Simulation summary

When zinc(II) selenide in R-3m, #166 is calculated with rVV10, the calculated energy band gap is 0.98 eV. In the lab, ZnSe (F-43m) shows a band gap of 2.58 eV (298 K).

We ran HSE06 on K4InBr4Cl in I4/m, #87 and found that its calculated energy band gap is 4.00 eV.

We ran LDA on an Y2NiZn(110) slab in P4/mmm, #123 (9.7 Å film) and found that its calculated energy band gap is 0.00 eV.

We ran HSEsol on a MgMnP(100) slab in P4/nmm, #129 (3.7 Å film) and found that its calculated energy band gap is 0.00 eV.

When Ga2GeTe in I-42d is calculated with LDA (remark: doubtful: the gap is so narrow that the bands may be crossed or inverted), the calculated energy band gap is 0.07 eV.

When a CaIrP(001) slab in P213, #198 (6.1 Å film) is calculated with HSE12s, the calculated energy band gap is 0.00 eV.

When Fe3Ge in Fm-3m, #225 is calculated with HSE06, the calculated energy band gap is 0.00 eV.

When YSc2N3 in Pmmn, #59 is calculated with HISS, the calculated energy band gap is 1.51 eV.

We ran LDA on a Cs2NiH4(100) slab in I4/mmm, #139 (12.2 Å film) and found that its calculated energy band gap is 1.15 eV.

When Ta2WO6 in C2/m, #12 is calculated with HSE06, the calculated energy band gap is 0.00 eV.

We ran HSE06 on a Ti2MoAu(110) slab in Fm-3m, #225 (8.9 Å film) and found that its calculated energy band gap is 0.00 eV.

When a film with its surfaces parallel to the (100) planes of Ag5Al3 (about 9 Å thick ({103} on the underlying tetragonal axes), with Au for the outermost Ag) is calculated with PBEsol, the calculated energy band gap is 0.00 eV.